First-principles data

When BiSn₄Te₅ (I4/m) is calculated with r2SCAN+rVV10, the mean interband ε2 from 800 to 2500 nm is 47.